{"formula": "Al₃Co", "sg": "P4/mmm", "xc": "PET-OMat-S (machine-learned potential)", "elastic constant C11 [GPa]": 221.5, "elastic constant C12 [GPa]": 83.72, "elastic constant C13 [GPa]": 27.18, "elastic constant C33 [GPa]": 156.8, "elastic constant C44 [GPa]": -19.67}
{"formula": "KAgO", "sg": "F-43m", "xc": "MACE-MPA-0 (machine-learned potential)", "remark": "doubtful: the cell is unstable against strain in DFT", "elastic constant C11 [GPa]": 92.44, "elastic constant C12 [GPa]": 17.63, "elastic constant C44 [GPa]": -35.36}